formula; space group; case; functional; result
UNi4Zn; F-43m; v(U)^0 defect, 24-atom cell; rMS-RPBEl; mean density of states in a window of roughly ±0.4 eV centred on EF 1.032 states/eV per atom
Cu3Au-type Pt3In; -; -; rVV10; mean density of states in a window of roughly ±0.4 eV centred on EF 0.745 states/eV per atom
CrPt2Ni; P4/mmm; W substituting for Cr, 12.5% W; v2-sregTM; "mean density of states in a window of roughly ±0.4 eV centred on EF 1.020 states/eV per atom; spin polarization near the Fermi level 37.61 %; total magnetization of the cell 23.14 Bohr magnetons; maximum site-projected spin moment 2.882 Bohr magnetons"
Hf5MoN6; P-62m; -; DFT (r2SCAN); mean density of states in a window of roughly ±0.4 eV centred on EF 0.320 states/eV per atom